We ran r2SCAN+U on La3CeO6 in R-3, rhombohedral and found that its n(Ce 4f) per atom summed over filled states is 1.2, its Ce 4f-band center vs. VBM (occupied states) is -0.58 eV, its n(O 2p) per atom summed over filled states is 4.8 and its O 2p-band center vs. VBM (occupied states) is -4.37 eV.
When SrSc2Te4 in Cmcm is calculated with r2SCAN+rVV10 shifted to the HSE06 gap, the theoretical offset of the absorption onset above the band gap is 0.70 eV, the E_onset (direct absorption, α = 10/μm) is 2.22 eV, the absorption coefficient at 589 nm from direct transitions is 6.3 per μm and the ideal solar conversion efficiency of a 0.5 micron thick PV cell without phonon-assisted absorption is 12.6 %.